Computed values

hexagonal La2O3 (P-3m1), substitutional Cr impurity at the La site, charge -1, spin 2, about C1 symmetry, nucleus: La with 7 O at 2.34 to 2.80 Å, 4.03 Å from the atom with the most spin by PBEsol on HSE06 geometries (remark: hardly checked against measurements for such a metal; the isotropic part lacks core polarization) -> isotropic hyperfine constant a_iso of ¹³⁹La 2.37 MHz, anisotropic ¹³⁹La hyperfine coupling constant b (A∥ = a + 2b) 0.33 MHz